DFT results

Crystal, Symmetry, Case, Method, Remark, Result
LiNaSeO4, "I-4, #82", -, MACE-MPA-0 (machine-learned potential), -, formation energy -1.53 eV/atom
Zn2MgSrF8, "Cmmm, #65", +2.4% equibiaxial strain in (001), PBEsol, without LO-TO splitting, maximum zone-center phonon frequency (no LO-TO splitting) 467 1/cm
ZnCN2 (zinc carbodiimide), "R-3m, #166", -2.4% equibiaxial strain in (11-20), HSE06+BSE, -, BSE refractive index at 589 nm 2.257
BaVO2H, P4/mmm, -, AM05, -, magnetic moment 0.36 μB/atom